DFT results

HISS run on V_N–Cl complex near the SiO2/polar GaN interface, distance from interface 1 1.3 Å, within GaN, (0001) Ga-face in contact with SiO2 (remark: one site in one model; the defect moves or rebonds away from this site; not checked against measurements) finished: binding energy with respect to atomic Cl (positive = exothermic binding), q = +1 → +1 = 2.08 eV
r2SCAN on HSE06 geometries run on 2H-AlN, Mg–Hf complex (Mg_{Al}–Hf_{Al}), charge +1, spin 1/2, about Cs symmetry, nucleus: Al with 4 N at 1.89 to 1.90 Å, 2.85 Å from the atom with the most spin finished: e²qQ/h of ²⁷Al = 1.45 MHz, Voronoi atomic spin population ρ = -0.005 electrons
DD-PBE0 on HSE06 geometries run on 4H-SiC (space group P63mc), interstitial Rh, 4H polytype, charge +2, spin 1/2, about Cs symmetry, nucleus: Rh with 6 C at 2.16 to 2.32 Å and 5 Si at 2.16 to 2.63 Å, part of the defect and with the most spin finished: Voronoi atomic spin population ρ = 0.501 electrons
GGA-PBEsol run on rock-salt TaC (space group Fm-3m), Cu on Ta's site (remark: not checked against measurements) finished: trace of the relaxation volume tensor = -0.6 Å3, formation energy sensitivity to equibiaxial tensile strain in the (001) plane, ∂E_form/∂ε = 23 meV/%, formation energy change per unit tensile strain under [100] uniaxial stress = 10 meV/%
PBEsol ΔSCF on r2SCAN+rVV10 geometries run on (-111)-oriented monoclinic HfO2 after surface hydroxylation (2.3 × 10¹⁴ terminal and 2.3 × 10¹⁴ bridging OH groups/cm²), O atom (in C6H15O3Ti; bonded to H and Ti, and to Hf of the surface) of the adsorbed product of the step O-Ti(OiPr)3* + H2O → O-Ti(OH)(OiPr)2* + iPrOH (earlier: Ti(OiPr)4 binds at O-H and loses OiPr as iPrOH), adsorption density 0.76 nm⁻² (remark: not checked against measurements; the product may have lower forms) finished: E_B(O 1s) − E_B(O 1s of O bonded to 2 H in gas-phase H2O) = -2.69 eV
GGA-PBEsol run on α-cristobalite SiO2(101) with 4.9 single silanols per nm², band of the O-H stretch of OH bonded to Hf (the higher in wavenumber of 2 such; one mode per cell) at the reacting site after the step Hf-O-H* + SiH(NMe2)3 → Hf-O-SiH(NMe2)2* + HNMe2 (earlier: HfCl4 binds at O-H and loses Cl as HCl, then H2O replaces the grafted group's Cl with OH, releasing HCl (three times)), 1.6 nm² cell (remark: not checked against measurements; the product may have lower forms; rough, from few k-points) finished: absolute IR intensity A per cell (E ∥ surface, both directions summed) = 180 km/mol
RPBE//rev-vdW-DF2 run on the reaction Ru(hfac)2(CO)2* → Ru(CF3C(O)CC(CF3)O)(hfac)(CO)2* + H* on Ru(0001) precovered with 12.6 Si per nm², 1.59 nm² cell, hfac: hexafluoroacetylacetonate (remark: the layer has a lower arrangement that the search missed; the layer rearranges into a lower form than its reference; the search may have missed a lower arrangement of the layer) finished: saddle-point energy with respect to the gaseous reactant = 2.45 eV
optB86b-vdW on r2SCAN geometries run on hexagonal CW (space group P-6m2, no. 187), Ta interstitial defect (Ta_{i}) (remark: not checked against measurements; it pushes an atom of W off its site) finished: E_sol(Ta) vs. bulk Ta = 11.02 eV